Computed values

Compound & Space group & System & Theory & Remark & Result \\
\hline
amorphous In-Ga-Zn-O (In:Ga:Zn = 10:1:1) & - & O atom (bonded to 4 In; 2.80 Å from the defect) at an O vacancy holding two H (charge 0; as two H on metals; the missing O was bonded to 2 In and 1 Ga; nearest metals In at 1.8 Å, In at 2.1 Å, Ga at 2.9 Å, In at 3.2 Å and In at 3.5 Å) & r²SCAN & such values missed their lab check; a learned potential made the glass & quadrupole coupling C_Q of ¹⁷O 3.31 MHz; field-gradient asymmetry η 0.35 \\
O_i point defect near the interface of a-Al$_2$O$_3$ on a-SiO$_2$ & - & d = 2.0 Å from interface 1 into a-Al$_2$O$_3$, bonding: 3 Al (q = +2), 4 Al (q = -2) & HSE06 & one site in one model; one charge is only metastable; the glass itself may hold the carrier; includes a wider rearrangement of the stack; the defect moves or rebonds away from this site; not converged with the cell's size; this method missed its lab check; includes rebonding & vertical level above valence band of amorphous Al2O3 (charge +2 to +1) 4.42 eV; relaxation energy after the vertical transition (charge +2 to +1) 4.81 eV; mass-weighted displacement ΔQ between the charge states (+2/+1) 6.4 amu^½ Å \\
sapphire (alumina) & - & substitutional S impurity at the O site, 1×10²⁰ cm⁻³ defects in the +4 charge state, S displaced on relaxation into an interstitial–vacancy-like pair, without phonon–carrier scattering & r2SCAN + T-matrix and Boltzmann transport & this method missed its lab check on dopants that give free carriers; the defect's scattering is probably a little low & mean phonon-defect scattering rate from the force-constant change alone (2 THz) 4.1 ns⁻¹; mean phonon-defect scattering rate from the force-constant change alone (3 THz) 24 ns⁻¹; mean phonon-defect scattering rate from the force-constant change alone (4 THz) 160 ns⁻¹; mean phonon-defect scattering rate from the force-constant change alone (6 THz) 310 ns⁻¹; mean phonon-defect scattering rate from the force-constant change alone (8 THz) 310 ns⁻¹; mean phonon-defect scattering rate from the force-constant change alone (12 THz) 290 ns⁻¹ \\
amorphous In-Ga-Zn-O (In:Ga:Zn = 1:4:1) & - & Ga atom (bonded to 5 O; 3.66 Å from the defect) at an O vacancy (charge 0; the missing O was bonded to 3 Ga and 1 Zn; nearest metals Ga at 1.4 Å, Ga at 1.8 Å, Ga at 2.4 Å, Zn at 2.5 Å and Ga at 3.7 Å) & LAK on r2SCAN geometries & such values missed their lab check; a learned potential made the glass & quadrupole coupling C_Q of ⁷¹Ga 15.9 MHz \\
Al(C2H5)2Br adsorbed on Al-terminated D023-ZrAl3(110) & - & - & r2SCAN+rVV10//rev-vdW-DF2 & the same calculation in rev-vdW-DF2 missed its lab check; some starts fell apart, so it may be short-lived & adsorption energy (negative if bound) -1.82 eV; formation energy (against Al(s), HBr(g), CH4(g) and H2(g)) 0.18 eV \\
extra iridium atom in organosilicate glass (SiCOH) with one methyl group per three Si & - & 0 charge state, average over supercells & PBEsol on r2SCAN geometries & not checked against measurements; the glass is a bond-switching model; a lower path may be missing & barrier to migrate 10 Å from its lowest site 2.25 eV \\
amorphous In-Zn oxide (In:Zn = 5:1) & - & O atom (bonded to 3 In and 1 Zn; 4.00 Å from the defect) at an O vacancy holding one H (charge -1; as H on metal; the missing O was bonded to 4 In; nearest metals In at 1.9 Å, In at 2.0 Å, In at 2.3 Å, In at 2.9 Å and Zn at 3.7 Å) & HSE06 on r2SCAN geometries & such values missed their lab check; a learned potential made the glass; it may ionize in a larger cell; metals trap two of the electrons, and in HSE06 such forms are almost never as stable as charge +1; the sign means little, as η is near 1 & quadrupole coupling C_Q of ¹⁷O -1.86 MHz \\
B substituting for Si at the metastable form of the coincidence interface of Si-terminated NiSi2(111) with N-terminated TiN(111) & - & one solute atom per 0.88 nm², matched at 7:12 surface cells, rotated by 10.9°, TiN strained by -2.8% and -2.8% & PBEsol & the same calculation in r2SCAN missed its lab check; an idealized interface, with no sites tried inside the TiN; the clean interface may be only metastable; the fracture surfaces are metastable; the conductor would break within itself first & Rice-Wang change in the work of separation per solute atom (negative if embrittling) (solute on the TiN fracture surface) -1.24 eV \\
an extra Sb atom in amorphous sp²-bonded BN & - & charge +2, mean over cells' lowest sites & r²SCAN & the glass is a bond-switching model & Bader charge of Sb 1.19 e; net spin moment 1 μB \\
adsorbed cobalt cluster of 4 atoms on clean α-MoO$_3$(010) & - & adsorption only, no surface reaction & PBEsol & the same calculation in r2SCAN+rVV10 missed its lab check; may include a change of the surface itself; an atom lies within the surface; the flat form isn't level & energy of the heaped or upright form less the flat-lying form 0.28 eV \\
amorphous ternary oxide containing gallium and zinc in a mole ratio of 5 to 1 & - & O atom (bonded to 3 Ga; 2.46 Å from the defect) at an O vacancy (charge 0; the missing O was bonded to 3 Ga; nearest metals Ga at 1.5 Å, Ga at 1.7 Å, Ga at 2.9 Å, Ga at 3.0 Å and Zn at 3.5 Å) & HSE06 on r2SCAN geometries & such values missed their lab check; a learned potential made the glass & quadrupole coupling C_Q of ¹⁷O 6.01 MHz \\
Si(100)-(2×1), with one NH2 and one H on each dimer, and every NH2 on the same side of the row & - & band of the Si-N stretch of NH2 bonded to Si (3 modes per cell) at the reacting site after the step N-H* + MoO2Cl2 → N-MoO2Cl* + HCl, 1.2 nm² cell & rev-vdW-DF2 & the product may have lower forms & mean length of the stretching bonds 1.759 Å \\
hexagonal gallium nitride & - & As–B defect pair (As$_{N}$–B$_{Ga}$), charge +1, Cs symmetry, local vibrational mode: the 7th highest of 7, in a phonon gap & r²SCAN & its lab check passed, but had no case like this & harmonic wavenumber 384 cm-1; harmonic wavenumber (¹⁰B in place of ¹¹B at the defect's B) 388 cm-1; harmonic wavenumber (¹⁵N in place of ¹⁴N at an N 1.58 Å from the defect's B) 380 cm-1 \\
gas-phase dissociative electron attachment e⁻ + TeCl(OSiMe3) → TeCl⁻ + OSiMe3 & - & - & PBE0-D3(BJ)//ωB97X-D3(BJ) & not checked against measurements & thermochemical threshold energy at 0 K 0.48 eV \\
decomposition of surface-bound Ir(CH$_2$CHCH$_2$)$_3$ to surface-bound Ir(CH$_2$CHCH$_2$)$_2$(CH$_2$CCH$_2$) and H on Ir(111) with 3.1 coadsorbed CH$_2$CHCH$_2$ per nm² & - & 1.61 nm² surface supercell & rev-vdW-DF2 & this method missed its lab check on clean surfaces' barriers; it binds differently on the clean surface & energy of the transition state less that on the clean surface, both relative to the gas 0.78 eV \\
HfS$_2$:N (space group P-3m1) with N substituting 2.08% of S, [N_S] = 6.2×10²⁰ cm⁻³ & - & bulk layered host at its undoped r2SCAN+rVV10 lattice constants, regularly spaced neutral dopants, without spin-orbit effects & r2SCAN on r2SCAN+rVV10 geometries & not checked against measurements & number of free holes per dopant 1 \\
non-crystalline Si$_2$N$_2$O with 1.7 NH$_2$, 3.4 OH and 3.4 NH terminations per nm² & - & surface Si atom (bonded to 3 O, and to O of the adsorbate; 1.9 Å below the adsorbate-free surface's top heavy atom) beside reacted CF3COOH (inserted into a surface Si-N bond), at a coverage of 0.85/nm² & r2SCAN on r2SCAN+rVV10 geometries & one small patch, and a learned potential made the glass; the surface is metastable, as it has a lower form; other products may be lower & Bader charge of Si (ground state) 3.21 e; Bader charge of Si (with the core hole, counting its charge) 3.44 e \\
(101) face of alpha-cristobalite SiO$_2$ carrying 4.9 hydroxyls per square nanometre as single silanols & - & I atom (bonded to Al; accepting an H bond from O; one of 3 alike) of intact adsorbed AlI3, at a coverage of 0.61/nm² & r2SCAN ΔSCF on r2SCAN+rVV10 geometries & its lab check passed, but had no case like this & core-level I 3d5/2 binding energy (from the vacuum level of the adsorbate-free surface, calibrated to one measured line) 625.63 eV \\
Te-doped BP (F-43m, 6.7×10²⁰ cm⁻³, 1.56% of P sites substituted) & - & periodic dopants in the neutral charge state, lattice vectors of the r2SCAN-relaxed undoped host, spin-orbit effects omitted & TASK on r2SCAN geometries & not checked against measurements & number of free electrons per dopant 1 \\
tetragonal hafnium silicate & I4$_1$/amd & P–vacancy defect pair (P$_{Si}$–V$_{O}$), q = +1 & r²SCAN & - & Bader charge of O (one atom 1.8 Å from the defect's centre) -1.47 e; Bader charge of O (mean over 2 atoms 2.1 Å from the defect's centre) -1.45 e; Bader charge of Hf (one atom 2.6 Å from the defect's centre) 2.71 e; Bader charge of Hf (one atom 2.8 Å from the defect's centre) 2.69 e; Bader charge of O (mean over 2 atoms 2.9 Å from the defect's centre) -1.48 e; Bader charge of O (mean over 3 atoms 3.0 Å from the defect's centre) -1.48 e \\
reaction Rh(C2H4)2(Cp)* → Rh(C2H4)(Cp)* + C2H4* on Rh(211) precovered with 1.7 (Cp) per nm² & - & 1.78 nm² surface supercell & r2SCAN+rVV10//rev-vdW-DF2 & the same calculation in rev-vdW-DF2 missed its lab check on clean surfaces' barriers; the layer rearranges into a higher form than its reference, and a lower one may exist; an adsorbate's ring lies on the surface, and has nearly left its metal; an adsorbed state may be short-lived; the search may have missed a lower arrangement of the layer; the slab's lower magnetic state isn't used & activation barrier from the adsorbed reactant 0.01 eV \\
a shorted capacitor of wurtzite Al0.86Sc0.14N (0001) between N-ended TaN(111) electrodes & - & 8 cation planes thick, ordered alloy with zigzag chains of the rarer cation, rock-salt TaN strained to fit the film, abrupt single-domain model & RPBE on r2SCAN+rVV10 geometries & not checked against measurements; an electrode reconstructed & out-of-plane electric field in the film (negative if it opposes the polarization) -0.4 MV/cm \\
product complex of the gas-phase ligand exchange SiF4 + Al(N(CH3)2)3 → SiF3N(CH3)2 + Al(N(CH3)2)2F & - & spin multiplicity 1 & ωB97X-D3(BJ) & - & Si-F distance (bond that the reaction breaks) 3.62 Å; Si-F Mayer bond order (bond that the reaction breaks) 0.00; Al-N distance (bond that the reaction breaks) 1.95 Å; Al-N Mayer bond order (bond that the reaction breaks) 0.63; Si-N distance (bond that the reaction forms) 1.85 Å; Si-N Mayer bond order (bond that the reaction forms) 0.82 \\
amorphous SiOCN with 11 at.% H (Si$_{40}$O$_{40}$N$_{18}$C$_{10}$H$_{14}$ model) & - & reaction Si-N + H2S → Si-SH + H-N of one molecule with one Si-N bond, min. found across such bonds & rev-vdW-DF2 on r2SCAN+rVV10 geometries & the same calculation in r2SCAN+rVV10 missed its lab check on reaction energies; the glass is a bond-switching model & reaction energy (from the free gas and the empty glass, negative if favourable) -0.58 eV \\
tetragonal molybdenum disilicide & I4/mmm & Os impurity, chemical potentials bounded by the elemental phases or spontaneous vacancy formation, competing compounds not considered & optB86b-vdW on r2SCAN geometries & the same calculation in r2SCAN missed its lab check; may not be converged with the cell's size; this route is in doubt & equilibrium activation energy of diffusion by Mo vacancies, from its most stable site (Mo-rich) 9.34 eV; equilibrium activation energy of diffusion by Mo vacancies, from its most stable site (Si-rich) 7.96 eV \\
tetragonal titanium trialuminide & I4/mmm & vacancy-assisted Cd migration, on the Al sublattice, in a pair with one Al vacancy & r²SCAN & - & Bader charge of Cd (at the transition state) -1.00 e; magnetic moment of Cd (at the transition state) 0 μB; relaxation volume (at the transition state) 4.3 Å³; shortest Cd-Al distance (at the transition state) 2.72 Å; shortest Cd-Ti distance (at the transition state) 2.88 Å \\
Re & P63/mmc & free-standing 1.12 nm thick (0001) film, 5 atomic layers & RPBE on rescaled r2SCAN geometries & not checked against measurements & excess energy over the bulk crystal (0 K) 0.418 eV/atom; excess energy per nominal surface area (0 K) 2.50 J/m² \\
aqueous cleavage of the Si-O bond of Si(CH3)2-O in the ring Si(CH3)2O(SiH2O)3 (a cluster model of a low-k organosilicate) by water & - & neat H₂O, direct path not via an adduct, 3 added explicit H₂O & ωB97M-V/C-PCM//B3LYP-D4 & this method missed its lab check & Gibbs energy of the reactant complex relative to the separated reactants (25 °C) 33.8 kJ/mol; Gibbs energy of the transition state relative to the separated reactants (Si-O forms, Si-O breaks and 4 H transfers, 25 °C) 143.2 kJ/mol; Gibbs energy of the product complex relative to the separated reactants (25 °C) 34.7 kJ/mol \\
cubic aluminum phosphide & F-43m & stretched along [100], otherwise unconstrained & r²SCAN & past the first instability in r2SCAN & shortest Al-P distance (among the unstrained crystal's neighbours, at the highest stress) 2.62 Å; longest Al-P distance (among the unstrained crystal's neighbours, at the highest stress) 2.62 Å \\
bare zinc-blende ZnS(110) & - & etch step *ZnF + HF(g) → *ZnF-F + H (on 1 S) (HF splitting its H-F bond; once the site has reacted with 1 HF), surface unit cell of 1.22 nm² & ωB97M-V//r2SCAN+rVV10 & not checked against measurements; a barrierless path may exist; a higher saddle may lie on the way; the saddle covers only a later part of the step & activation barrier (from the adsorbed state) 1.12 eV; transition-state energy (relative to the separated reactants) -0.08 eV; overall barrier (largest rise from any state to a later one) 1.12 eV \\
the reaction Rh(CH2CHCH2)(CO)2* → Rh(CH2CHCH2)(CO)* + CO* on Al/Rh-terminated RhAl(110) precovered with 5.9 CH3 per nm² & - & 1.01 nm² cell & rev-vdW-DF2 & this method missed its lab check on clean surfaces' barriers; the saddle has no imaginary mode on a rigid slab & activation barrier from the adsorbed reactant 0.36 eV; energy of the transition state relative to the gas-phase reactant -1.81 eV; energy of the transition state less that on the clean surface, both relative to the gas 0.87 eV \\
orthorhombic germanium selenide & - & Li at an interstitial site & r2SCAN+rVV10 & this charge state isn't settled & distance from the Li atom to its nearest neighbour, Se (charge +1) 2.43 Å; distance from the Li atom to its nearest neighbour, Se (charge -1) 2.41 Å \\